Computed values

Crystal & Space group & Case & Method & Remark & Result \\
\hline
alpha-GeSe & Pnma & Na on Ge's site & DFT-HSE06 & - & Na–Se nearest-neighbour bond length for charge -1 2.87 Å; Na displacement from the ideal lattice site, charge state -1 0.41 Å \\
gas-phase abstraction Ru(EtCp)2 + OH → Ru(cyclo[C(CHCH3)CHCHCHCH])(EtCp) + H2O & - & - & ωB97X-D3(BJ) & - & bond length r(C–H) (reactant 1, reacting bond) 1.10 Å; Mayer's bond order for the reacting carbon-hydrogen bond in the first-listed reactant 0.94; net charge on the Ru atom in reactant 1 by Hirshfeld partitioning 0.30 e; Hirshfeld charge of the reaction-site C atom in the first reactant -0.07 e \\
otherwise H-saturated Si(001)(2×1) & - & reaction SiH2Cl2(g) → SiH2Cl* + Cl* (dissociative adsorption; SiH2Cl goes to the C atom and Cl to the Si atom) at the two atoms of one dimer (bare Si and bare C), 2.36 nm² supercell & RPBE//r²SCAN+rVV10 & r2SCAN+rVV10 missed its lab check on barriers & surface reaction barrier from the adsorbed reactant, E_act -0.05 eV; ETS relative to separated reactants 0.29 eV; reverse barrier 1.65 eV; overall activation energy, largest rise from any state to a later one 0.34 eV \\
the aqueous equilibrium [Ni(H2O)6]²⁺ + C4H4O4²⁻ ⇌ [Ni(C4H4O4)(H2O)5] + H2O & - & ligand, in any protonation state: succinate & LC-ωPBE-D3(BJ)/SMD//B3LYP-D4 with no outer waters & the same calculation in ωB97M-V/SMD missed its lab check; the method's mean absolute error on like measurements is 8.8 log units & log K for binding at 25 °C 13.2 \\
diamond cubic Si & Fd-3m & S on Si's site next to interstitial N, charge +1, atom: Si with 1 S at 2.33 Å and 3 Si at 2.34 to 2.38 Å, 2.3 Å from the defect & HSE06 ΔSCF on r²SCAN geometries & such values missed their lab check; one k-point can split like atoms by about 0.3 eV; the frozen core may make Si's shifts 10 to 20% too large & Si 2p XPS chemical shift relative to the defect-free host 1.30 eV \\
a-In–Ga–Zn–O with cation ratio In:Ga:Zn = 2:2:1 & - & Ga atom (neighbours O at 1.83, 1.85, 1.85 and 1.86 Å; nearest metal In at 3.04 Å), sample 8, generated by quenching, no defect introduced & r²SCAN ΔSCF & not checked against measurements; a learned potential made the glass & ΔBE(Ga 2p) relative to the Ga mean in the defect-free film 0.05 eV \\
Ni adatom on Al/Ni-terminated D513 Ni2Al3(01-11) & - & most stable termination, unreconstructed & DFT-r2SCAN & not checked against measurements; a lower form of the defect may exist; uses lower magnetic states in which it wasn't relaxed; this ideal face wouldn't be stable in equilibrium & Vineyard hopping prefactor ν across [100] 17 THz; magnitude of the imaginary frequency at the saddle point, across [100] 2.7 THz \\
bixbyite indium oxide & Ia3̄ & C_O, charge state -1, 1 unpaired electron, free-carrier scattering neglected, defect concentration 1 × 10²⁰ cm⁻³ & HSE06 (partly with r²SCAN force constants) + T-matrix and Boltzmann transport & the same calculation in r2SCAN missed its lab check on dopants that give free carriers; the defect's scattering is probably a little low; leaves out scattering by the defect's spin or reorientation; the change in the bonds probably reaches beyond the atoms calculated & kL (T = 300 K, boundary scattering length 20 nm) 3.55 W m-1 K-1; kL (T = 300 K, boundary scattering length 100 nm) 5.69 W m-1 K-1; kL (T = 300 K, boundary scattering length 1000 nm) 9.30 W m-1 K-1 \\
Hf–N bond scission by HF(aq) in the Hf(OH)₃-NHHf(OH)₃ cluster model of an oxidized Hf nitride surface & - & explicit solvation by 3 further H2O, 1 mol dm⁻³ etchant, mechanism in which the metal first coordinates the new ligand & LC-ωPBE-D3(BJ)/SMD//B3LYP-D4 & this method missed its lab check; no saddle was found, so a constrained structure stands in for it; includes the metal's uptake of water; the metal may hold too few waters; forms with a further bridge, which can be much lower, were left out & G(TS2) − G(separated reactants) for the Hf–N bond-breaking step at 25 °C -146.2 kJ mol⁻¹ \\
amorphous-phase InGaZnO₄ & - & H atom (of a hydroxyl; nearest O at 0.969 and 2.18 Å; its O has Ga at 1.95 Å (which has 4 O), In at 2.24 Å (6 O), In at 2.57 Å (5 O)) at interstitial H (charge +1; as a hydroxyl; nearest metals Ga at 2.5 Å, In at 2.6 Å, In at 2.8 Å, Zn at 2.8 Å and Ga at 2.8 Å) & DFT-r2SCAN & such values missed their lab check, which had only other elements; a learned potential made the glass & ²H quadrupole coupling C_Q (eQV_zz/h) 0.289 MHz; electric-field-gradient (EFG) asymmetry η 0.03 \\
gas-phase reaction AsI3 → AsI2 + I & - & - & a collision-limit estimate on PBE0-D3(BJ) & not checked against measurements & log10 of an upper bound on the high-pressure rate constant in s⁻¹ at 200 °C -3.3; log10 of an upper bound on the high-pressure rate constant in s⁻¹ at 300 °C 0.3; log10 of an upper bound on the high-pressure rate constant in s⁻¹ at 400 °C 2.7 \\
(0001) surface of cobalt with one adatom & - & reaction Co* + 2 HCl(g) + 2 PMe3(g) → CoCl2(PMe3)2(g) + H2(g) at the added Co atom (originally bonded to 3 Co), 1.31 nm² supercell & r²SCAN+rVV10 & not checked against measurements; another spin state is close in energy & net reaction energy per atom removed -2.97 eV \\